{"formula": "Pd3Si", "sg": "R-3c", "xc": "PBEsol", "volume [Å³/atom]": 14.0}
{"formula": "CuGe2P2", "sg": "P1", "xc": "r2SCAN", "volume [Å³/atom]": 19.2}